DFT results

Formula, Space group, Case, Theory, Remark, Computed energy band gap [eV], experimental value
MgZnCl4, -, freestanding sheet, SCAN, -, 5.1, -
rock-salt lithium bromide, -, pressurized to 15 GPa, hybrid DFT (HSE06), -, 6.9, "LiBr (rock salt, Fm-3m) at ambient pressure: band gap = 7.6 eV (mostly low-temperature values)"
GeBiSbSe4, I-4m2, -, hybrid DFT (HSE06), -, 0.0, -
RuRhCo, Imm2, -, DFT (r2SCAN), -, 0.0, -
B3 magnesia, -, -, HSE06@PBE, -, 5.2, "MgO (rock salt, Fm-3m): band gap = 7.7 eV"
ZrCoBi, F-43m, +1.5% uniaxial strain along [110], DFT (LDA), -, 1.0, -
TiTaC, Imma, +2.25% biaxial strain in the (001) plane, AM05, -, 0.0, -
FePb2TaO6, Fm-3m, -, WC, not the ground state, 0.2, -
GeHfO3, I4/m, pressurized to 0.5 GPa, HSE06@PBE, -, 3.2, -
Sn2S2SeTe, P3m1, "P3m1 chemical order, 40% hetero-pairs", DFT (LDA), -, 0.0, -
Lu2ScInN4, I-4m2, "-2.25% (110) biaxial strain, out-of-plane dimension fixed", RPBE, -, 0.6, -
Li2RbBiI6, Fm-3m, -, PBE0, -, 3.8, -
B5P3As2, R3m, uniaxial [0001] strain of +1.5%, DFT (LDA), -, 1.0, -
lead sulphide, P63mc, -, DFT-PBE, -, 0.3, PbS (phase not stated): band gap = 0.41 eV (bulk crystal)
wurtzite CuCl, P63mc, +0.5% biaxial strain in the (0001) plane, GW (G0W0@LDA), -, 1.6, "unstrained CuCl (zincblende, F-43m): band gap = 3.4 eV"
SnSi5N8, Pm, fixed GeSi5N8 cell, HSE06@PBE, -, 4.7, -